{"compound": "As1 Ga1 In1 N1", "space_group": "P3m1", "method": "DFT-PBE", "E_f [eV per atom]": 0.22}
{"compound": "ordered TaSi0.75Ge0.25", "space_group": "Pmmm", "method": "DFT-PBEsol", "E_f [eV per atom]": -0.25}
{"compound": "ordered Mg0.5Zn0.5SnSe2", "space_group": "Pm", "system": "superlattice, 2/2 stacking", "method": "SevenNet-l3i5 (machine-learned potential)", "E_f [eV per atom]": -0.59}
{"compound": "C2 Co3 Ni3 Zn2", "space_group": "R-3m", "system": "superlattice, 1/1 stacking", "method": "DFT-PBE", "E_f [eV per atom]": -0.07}
{"compound": "strontium bismuth tantalum oxide (Sr2BiTaO6)", "space_group": "Amm2", "method": "MACE-MPA-0 (machine-learned potential)", "E_f [eV per atom]": -2.61}
{"compound": "ordered Sn0.5Ge0.5Te", "space_group": "Cm", "method": "TPSS", "remark": "doubtful: it includes the strain energy of another functional's geometry", "E_f [eV per atom]": -0.21}
{"compound": "ordered In0.5Ga0.5P0.5Sb0.5", "space_group": "Pmm2", "method": "revPBE+D3(BJ)", "remark": "doubtful: it includes the strain energy of another functional's geometry", "E_f [eV per atom]": -0.06}
{"compound": "Pt3PdSi2Ge2", "space_group": "Pm", "system": "1 + 1 superlattice", "method": "DFT-PBE", "remark": "doubtful: it includes the strain energy of another functional's geometry", "E_f [eV per atom]": -0.54}
{"compound": "ordered Sr0.5Ca0.5H2", "space_group": "P4/nmm", "system": "superlattice, 2/2 stacking", "method": "PET-OMat-S+D3(BJ) (machine-learned potential)", "E_f [eV per atom]": -0.60}
{"compound": "Cd2 Hg2 S3 Se3 Zn2", "space_group": "Pm", "system": "superlattice, 1/1 stacking", "method": "PBE+D3(BJ)", "remark": "doubtful: it includes the strain energy of another functional's geometry", "E_f [eV per atom]": -0.50}
{"compound": "ordered Sn0.25Si0.75", "space_group": "Pmn21", "method": "rSCAN", "remark": "doubtful: it includes the strain energy of another functional's geometry", "E_f [eV per atom]": 0.12}
{"compound": "ordered Mg0.25Zn0.25Cd0.5Te", "space_group": "P-4m2", "system": "superlattice, 1/1 stacking", "method": "DFT-PBE", "remark": "doubtful: it includes the strain energy of another functional's geometry", "E_f [eV per atom]": -0.54}
{"compound": "AlInGaP2As", "space_group": "Pmm2", "system": "2 + 2 superlattice", "method": "DFT-PBE", "E_f [eV per atom]": -0.38}
{"compound": "SbAlNAs", "space_group": "P3m1", "method": "DFT-PBE", "remark": "doubtful: it includes the strain energy of another functional's geometry", "E_f [eV per atom]": 0.07}
{"compound": "Ca1 Cl1 H1 O1", "space_group": "P63mc", "method": "SevenNet-0 (machine-learned potential)", "E_f [eV per atom]": -2.20}
{"compound": "cobalt nickel telluride (CoNiTe4)", "space_group": "P-3m1", "system": "superlattice, 1/1 stacking", "method": "AM05", "E_f [eV per atom]": -0.11}
{"compound": "copper zinc oxide (CuZnO2)", "space_group": "P3m1", "method": "DFT (LDA)", "E_f [eV per atom]": -1.12}
{"compound": "NiAs-type CrTe", "space_group": "P63/mmc", "method": "DFT-PBE", "remark": "doubtful: it includes the strain energy of another functional's geometry", "E_f [eV per atom]": 0.00}
{"compound": "indium monosulfide", "system": "freestanding sheet", "method": "PBE+D3(BJ)", "E_f [eV per atom]": -0.53}
{"compound": "Pd2SiGe", "space_group": "Pmc21", "system": "1 + 1 superlattice", "method": "PET-OMat-S (machine-learned potential)", "E_f [eV per atom]": -0.47}
{"compound": "C1 Hf1 Mo1 N1", "space_group": "P3m1", "system": "superlattice, 1/1 stacking", "method": "DFT-PBE", "E_f [eV per atom]": -0.43}
{"compound": "Sc2In intermetallic", "space_group": "P63/mmc", "method": "SevenNet-0 (machine-learned potential)", "E_f [eV per atom]": -0.42}
{"compound": "ordered Hf1.5Zr1.5CN", "space_group": "R3", "system": "superlattice, 1/1 stacking", "method": "DFT-PBE", "E_f [eV per atom]": -1.15}
{"compound": "CoPd intermetallic", "space_group": "P-6m2", "method": "PBE+D2", "E_f [eV per atom]": 0.11}